Computed values

Si4GeSn3 in Pmm2; GFN1-xTB (tight binding); Debye temperature (elastic) 271.2 K
B₄Co₅NiSc₂ in Cmmm, orthorhombic; MACE-MPA-0 (machine-learned potential); Debye temperature (elastic) 677.5 K
GeNi₄Y in Cmmm, orthorhombic; HSE06; Debye temperature (elastic) 409.3 K
AsBa₄O₁₄Sb₃ in C2/m, monoclinic; SevenNet-l3i5 (machine-learned potential); Debye temperature (elastic) 452.6 K
GaPt₂Sc in I4̄m2, tetragonal; PBEsol; Debye temperature (elastic) 237.7 K
AlGa₂In₃Sb₆ in C222, orthorhombic; PBEsol; Debye temperature (elastic) 222.3 K
Zr2NbMo5 in C2/m; HSE06; Debye temperature (elastic) 360.4 K
W2CSi in Pmn21; PBEsol; Debye temperature (elastic) 421.4 K
CSiTa₂ in Pmc2₁, orthorhombic; PBEsol; Debye temperature (elastic) 363.8 K
PtTi₂ in I4/mmm, tetragonal; HSE06; Debye temperature (elastic) 368.0 K
Bi₄SbSc₅ in Immm, orthorhombic; PBEsol; Debye temperature (elastic) 237.2 K
Br₆SnZr in R3̄, rhombohedral; PBEsol; Debye temperature (elastic) 160.3 K
CrMo₂W in P4/mmm, tetragonal; r2SCAN; Debye temperature (elastic) 436.0 K
MgSnTi₂ in P4/mmm, tetragonal; PBEsol; Debye temperature (elastic) 410.5 K
Au₂GaNi in P4/mmm, tetragonal; PBEsol; Debye temperature (elastic) 212.7 K
B₂NP in P4̄m2, tetragonal; PBEsol; Debye temperature (elastic) 1303 K
RbCsMgBr2Cl2 in I4mm; PET-OMat-S (machine-learned potential); Debye temperature (elastic) 157.0 K
Cd₂Mg₂SSe₃ in P3m1, trigonal; PBEsol; Debye temperature (elastic) 212.7 K
SrPb3S4 in Cmmm; PBEsol; Debye temperature (elastic) 242.3 K
GaInNSb in Pmn2₁, orthorhombic; PBEsol; Debye temperature (elastic) 263.9 K
AlAs₂Bi₃Ga₄ in Imm2, orthorhombic; PBEsol; Debye temperature (elastic) 223.7 K
Be₅CdS₄Te₂ in P3m1, trigonal; PBEsol; Debye temperature (elastic) 397.6 K
B₃W₂ in Imm2, orthorhombic; HSE06; Debye temperature (elastic) 664.5 K
TaGa2Al in I-4m2; PBEsol; Debye temperature (elastic) 434.3 K
AlGa₄N₄Sb in Imm2, orthorhombic; PET-MAD-S 1.6 (machine-learned potential); Debye temperature (elastic) 510.8 K
HfN₄Sc₃ in Cmmm, orthorhombic; HSE06; Debye temperature (elastic) 760.8 K
CaCu₂Sn₂ in C2/m, monoclinic; HSE06; Debye temperature (elastic) 266.2 K
ScMg3AlO6 in R3m; PBEsol; Debye temperature (elastic) 649.5 K
AgBa₂N in R3m, rhombohedral; PBEsol; Debye temperature (elastic) 168.4 K
Al₃As₂BP₂ in Pmm2, orthorhombic; PET-OMAD-S (machine-learned potential); Debye temperature (elastic) 465.7 K
AsIn₄PSb₂ in Cm, monoclinic; MACE-MPA-0 (machine-learned potential); Debye temperature (elastic) 196.2 K
Br₄CsOTa in C2, monoclinic; PBEsol; Debye temperature (elastic) 134.6 K